Calculated properties

When a neutral Mg-site vacancy in trigonal CuMgSi (P31m) (27-atom host supercell) is calculated with r2SCAN meta-GGA, the mean radial shift ⟨Δr⟩ of the defect's first neighbours (negative if inward) is -0.046 Å and the largest displacement of a host atom is 0.288 Å. When cubic Sn₂Ti₆O(111) surface (Fm3̄m) (d_slab = 9.5 Å) is calculated with BEEF-vdW, the average DOS within approximately ±0.2 eV of the Fermi level is 1.462 states/eV per atom. When neutral C on the N site in tetragonal NiCsC₂N₂Br (I4/mmm) (28-atom host supercell) is calculated with r2SCAN+rVV10, the total magnetic moment per cell is 3 μ_B and the largest local magnetic moment (spin contribution) is 1.593 μ_B. We ran GGA-PBEsol on cubic PtNi₃Rh₄Ge₄ (P4̄3m) and found that its isotropic aggregate VP is 5.167 km/s, its S-wave velocity of the polycrystalline material is 2.402 km/s and its Debye temperature ΘD from the average sound velocity is 329.6 K. We ran GGA-PBEsol on a neutral Ru-on-Si antisite in Sc4Ru3Si (P4/mmm) (32-atom cell, from the pure elements) and found that its formation energy is 0.87 eV. We ran GGA-PBEsol on a neutral Fe vacancy in TiVFeCo (F-43m) (32-atom cell) and found that its average DOS within approximately ±0.4 eV of the Fermi level is 1.116 states/eV per atom, its electron spin polarization in an energy window around EF is 31.29 %, its total magnetic moment per cell is 11.59 μ_B and its largest local magnetic moment (spin contribution) is 1.121 μ_B. We ran r2SCAN meta-GGA on a neutral Si-site vacancy (site 5 of 6) in trigonal ordered Sn₀.₁₂₅Ge₀.₁₂₅Si₀.₇₅ (P3m1) (vs. pure elements, 32 atoms/cell) and found that its formation energy is 2.31 eV. When tetragonal PtIr₈ (I4/mmm) is calculated with HSE12s, the calculated band gap is 0.00 eV. When tetragonal AlNi₈ (I4/mmm) is calculated with PET-OMat-S (machine-learned potential), the compression modulus is 196 GPa. We ran r2SCAN+SOC on the (10-10) surface of Y3PtAu2In3 (P-62m) (6.6 Å film) (remark: doubtful) and found that its average DOS within approximately ±0.2 eV of the Fermi level is 0.966 states/eV per atom. We ran HSE06 hybrid DFT on As substituting for O in rock-salt CaO (Fm-3m) (1 in 16) and found that its calculated width of the largest electronic gap close to EF is 3.252 eV, its calculated energy gap between occupied and unoccupied states is 0.000 eV, its total magnetic moment per cell is 1 μ_B and its largest local magnetic moment (spin contribution) is 0.370 μ_B. Measurements on undoped CaO (Fm-3m) find a band gap of 6.9 eV (direct, from optical data). When Ru on the Fe site (site 1 of 2) in hexagonal Co₇Fe₃ (P6̄m2) (11.1% Ru doping) is calculated with r2SCAN meta-GGA, the length of lattice vector a is 2.483 Å, the c-axis lattice parameter is 20.95 Å, the average nearest-neighbor distance at the 12-coordinate dopant site is 2.551 Å and the per-atom volume change ΔV/V0 is 0.466 %.